Hf3 S1 Se1 Te4 (No. 156) was studied in DFT-LDA (remark: doubtful: it includes the strain energy of another functional's geometry), where its E_f equals -1.0 eV/atom.
Within BEEF-vdW, WCu8 (I4/mmm) is found to have an E_f of 0.2 eV/atom.
Within rSCAN, 211 MAX phase Nb2AlC (remark: doubtful: it includes the strain energy of another functional's geometry) is found to have an E_f of -0.7 eV/atom.
As1 S1 Sc1 (No. 129) was studied in HSE06 hybrid DFT (remark: doubtful: it includes the strain energy of another functional's geometry), where its E_f equals -1.5 eV/atom.
O5 Pb2 Sc2 (No. 123) was studied in mBEEF, where its E_f equals -2.4 eV/atom.
Within DFT (PBEsol), Br2 Cl4 Hf1 Tl2 (No. 12) is found to have an E_f of -1.5 eV/atom.
Within MACE-MPA-0 (machine-learned potential), Ba1 Bi2 Zn1 (No. 139) (remark: doubtful: it relaxed to a cell whose proportions differ from the given one's by over 8%) is found to have an E_f of -0.5 eV/atom.
Al1 I1 Y1 (No. 164) was studied in rev-vdW-DF2, where its E_f equals -1.1 eV/atom.